First-principles data

crystal, symmetry, case, theory, work function Φ [eV]
CaNi2(10-10) slab, P63/mmc, 4.3 Å slab, GGA-PBEsol, 2.8